Simulation summary

Q: What does r2SCAN+rVV10 give for monoclinic Mo$_2$TiS$_5$Se [Cm]?
A: The heat of formation is -1.06 eV/atom.

Task: estimate the r²SCAN result for orthorhombic TiCoZn [Cmcm] (at the lattice parameters of ZrCoZn) (remark: without LO-TO splitting).
Answer: highest Γ-point phonon frequency 245 cm^-1

Task: estimate the r2SCAN+D4+SOC result for monoclinic RbAgZnS$_2$ [C2/c].
Answer: heat of formation -0.88 eV/atom

Task: estimate the HSE06+D3(BJ) result for Sn2TeSe2S4 [C2].
Answer: hole effective mass (harmonic mean over directions) 0.556 m₀, polycrystalline shear modulus in the Voigt-Reuss-Hill approximation 22.06 GPa, aggregate Young's modulus Y (VRH) 55.58 GPa, ω$_{max}$(Γ) of the simulation cell 328.7 cm^-1, alloy formation enthalpy from the P$\bar{3}$1m parent compounds Sn$_2$TeS$_6$ and Sn$_2$TeSe$_6$ 3.863 meV per atom and isotropic Poisson ratio (VRH) 0.260

Q: What does AM05 give for tetragonal TiSi$_3$O$_8$ [P$\bar{4}$]?
A: The volume is 17.8 Å³ per atom.

Q: What does HSE06 give for orthorhombic Ru [Cmcm]?
A: The density of states N(E) averaged over approximately E$_F$ ± 0.4 eV is 0.635 states/eV per atom.

Task: estimate the CHGNet 0.3.0 (machine-learned potential) result for CdSnS2 [C2/m] (+2.4% biaxial strain in the (001) plane) (remark: without LO-TO splitting).
Answer: highest Γ-point phonon frequency 206 cm^-1

Task: estimate the HSE06 result for tetragonal AgAl$_7$ [P4/mmm] (remark: doubtful).
Answer: density of states N(E) averaged over approximately E$_F$ ± 0.2 eV 0.322 states/eV per atom